| Crystal | Symmetry | System | experimental value | Theory | Calculated VBM–CBM gap [eV] |
|---|---|---|---|---|---|
| Ta₃TiRh₄Cu₁₆ | P4̄3m, #215 | pressurized to 4 GPa | - | DFT (PBEsol) | 0.00 |
| C₄H₆O₂ | Fdd2, #43 | pressurized to 8 GPa | - | HSEsol | 5.87 |
| AgGaS₂ | R3̄m, #166 | [112̄0]–[11̄00] shear strain: +1.5% | unstrained AgGaS2 (I-42d): band gap = 2.62 eV (298 K) | HSE06 hybrid DFT | 1.76 |
| In₂Ga₂SnO₈ | C2/m, #12 | - | - | HSE06 hybrid DFT | 3.20 |
| LuInSn₂ | P4/nmm, #129 | - | - | HSEsol | 0.00 |
| Co5GaC2 | Immm | +1% biaxial strain in the (001) plane, other dimensions held | - | HSE06 hybrid DFT | 0.00 |
| Y₃GaSe₄S₂ | P1, #1 | +2.4% (001) biaxial strain | - | HSE06 hybrid DFT | 2.45 |
| Cd₈Mg₂SeSTe₈ | P1, #1 | pressurized to 1.5 GPa | - | HSE06 hybrid DFT | 1.80 |
| Nb₂MoO₈ | Cmm2, #35 | (001) plane strained biaxially by +3%, remaining dimensions unchanged | - | HSE06 hybrid DFT | 2.45 |
| C₄H₂N₁₀O₇ | Pc, #7 | pressurized to 6 GPa | - | DFT-LDA | 1.94 |
| Hf₂NbAl | Cmcm, #63 | - | - | r2SCAN meta-GGA | 0.00 |
| Ta₃Nb₄Fe | P4/mmm, #123 | antiferromagnetic order between adjacent (100) planes | - | r2SCAN meta-GGA | 0.00 |
| Heusler Co₂FeIn | Fm3̄m, #225 | - | - | HSEsol | 0.00 |
| C14H16Cl2N2O6 | P-1 | at 0.5 GPa | - | evGW@r2SCAN | 4.69 |
| ScInO3 | Pmn21 | on the lattice of YScO3 | - | evGW@r2SCAN | 3.57 |
| Ag₃CuCl₈ | R3̄m, #166 | - | - | vdW-DF2 | 0.00 |